Crystal; Case; Theory; Distance between the Nb and I atoms of the bond being broken [Å]; Bond order (Mayer) of the Nb–I bond undergoing cleavage; Interatomic distance R(C-I) of the incipient bond [Å]; Mayer bond order of the developing carbon–iodine bond
transition state of the gas-phase abstraction reaction between NbI₅ and CH₃ to give NbI₄ and CH₃I; doublet path; ωB97X-D3(BJ); 2.62; 1.31; 3.07; 0.13